Simulation summary

At the transition-state theory on r2SCAN+rVV10 level, one Kr atom in amorphous GeS2 (remark: not checked against measurements; a learned potential made the glass; uncertain by an order of magnitude or more; a real film may be far more permeable; in some cells what the saddle joins is unconfirmed, or the barrier is only a lower bound for its path) shows a log10 P (P in mol m⁻¹ s⁻¹ Pa⁻¹, dilute gas, 25 °C, median of 5 cells) of -25.6, a log10 P (P in mol m⁻¹ s⁻¹ Pa⁻¹, dilute gas, 200 °C, median of 5 cells) of -21.4 and a log10 P (P in mol m⁻¹ s⁻¹ Pa⁻¹, dilute gas, 400 °C, median of 5 cells) of -19.2. At the transition-state theory on r2SCAN+rVV10 level, one He atom in glassy As2Se3 (at one supercell's bottleneck, with a closest He–As contact of 2.70 Å and its centre 1.68 Å from the nearest atom of the empty host) (remark: not checked against measurements; a learned potential made the glass; a lower path may be missing; uncertain by an order of magnitude or more; a real film may be far more permeable) shows a log_10 of the 25 °C dilute-gas permeability through that cell, expressed in mol s⁻¹ m⁻¹ Pa⁻¹ of -22.9, a log_10 of the 200 °C dilute-gas permeability through that cell, expressed in mol s⁻¹ m⁻¹ Pa⁻¹ of -19.3 and a log_10 of the 400 °C dilute-gas permeability through that cell, expressed in mol s⁻¹ m⁻¹ Pa⁻¹ of -17.4. At the transition-state theory on r2SCAN+rVV10 level, one Kr atom in glassy Al3O3N (remark: not checked against measurements; a learned potential made the glass; uncertain by an order of magnitude or more; a real film may be far more permeable; in some cells a lower path may be missing, or what the saddle joins is unconfirmed, or the top is approximate, as no saddle converged, or the gas only turns or shifts at the saddle, or one of the path's saddles is unconfirmed, so the barrier may be too low) shows a log10 P (P in mol m⁻¹ s⁻¹ Pa⁻¹, dilute gas, 25 °C, median of 5 cells) of -128.4, a log10 P (P in mol m⁻¹ s⁻¹ Pa⁻¹, dilute gas, 200 °C, median of 5 cells) of -86.4 and a log10 P (P in mol m⁻¹ s⁻¹ Pa⁻¹, dilute gas, 400 °C, median of 5 cells) of -65.0. According to transition-state theory on r2SCAN+rVV10, one CO molecule in amorphous GeSe2 (at one cell's bottleneck, centred 2.15 Å from the nearest atom of the undisturbed glass, closest contact C to Se 3.03 Å) (remark: not checked against measurements; a learned potential made the glass; uncertain by an order of magnitude or more; a real film may be far more permeable) has a log_10 of the 25 °C dilute-gas permeability through that cell, expressed in mol s⁻¹ m⁻¹ Pa⁻¹ of -22.5, a log_10 of the 200 °C dilute-gas permeability through that cell, expressed in mol s⁻¹ m⁻¹ Pa⁻¹ of -19.6 and a log_10 of the 400 °C dilute-gas permeability through that cell, expressed in mol s⁻¹ m⁻¹ Pa⁻¹ of -18.1. According to transition-state theory on PBE0-D3(BJ) on r2SCAN+rVV10 geometries, one N2 molecule in SiOₓ glass (x = 1.75, simulated as Si40O70) (remark: not checked against measurements; the glass is a bond-switching model; uncertain by an order of magnitude or more; a real film may be far more permeable) has a log10 P (P in mol m⁻¹ s⁻¹ Pa⁻¹, dilute gas, 25 °C, median of 5 cells) of -34.4, a log10 P (P in mol m⁻¹ s⁻¹ Pa⁻¹, dilute gas, 200 °C, median of 5 cells) of -27.3, a log10 P (P in mol m⁻¹ s⁻¹ Pa⁻¹, dilute gas, 400 °C, median of 5 cells) of -23.6 and a log10 P (P in mol m⁻¹ s⁻¹ Pa⁻¹, dilute gas, 900 °C, median of 5 cells) of -19.8. According to transition-state theory on r2SCAN+rVV10, one CO2 molecule in glassy TiSi2O6 (remark: not checked against measurements; a learned potential made the glass; for the intact gas, which may also react with the glass; uncertain by an order of magnitude or more; a real film may be far more permeable; in some cells counted from a lower form of the glass) has a log10 P (P in mol m⁻¹ s⁻¹ Pa⁻¹, dilute gas, 200 °C, median of 5 cells) of -25.4, a log10 P (P in mol m⁻¹ s⁻¹ Pa⁻¹, dilute gas, 400 °C, median of 5 cells) of -22.6 and a log10 P (P in mol m⁻¹ s⁻¹ Pa⁻¹, dilute gas, 900 °C, median of 5 cells) of -19.6. According to transition-state theory on r2SCAN+rVV10, one He atom in glassy In2O3 (at one cell's bottleneck, in a ring of 4 In and 4 O atoms, centred 1.68 Å from the nearest atom of the undisturbed glass, closest contact He to O 2.03 Å) (remark: not checked against measurements; a learned potential made the glass; a lower path may be missing; uncertain by an order of magnitude or more; a real film may be far more permeable) has a log_10 of the 25 °C dilute-gas permeability through that cell, expressed in mol s⁻¹ m⁻¹ Pa⁻¹ of -48.1, a log_10 of the 200 °C dilute-gas permeability through that cell, expressed in mol s⁻¹ m⁻¹ Pa⁻¹ of -35.2 and a log_10 of the 400 °C dilute-gas permeability through that cell, expressed in mol s⁻¹ m⁻¹ Pa⁻¹ of -28.7.